DFT results

Within HSE06 hybrid DFT, a neutral Ge vacancy defect (Vac_Ge) in Ga3GeNi4 in #146 (32-atom simulation cell) is found to have a mean density of states in a window of roughly ±0.4 eV centred on E_F of 0.278 states/eV per atom.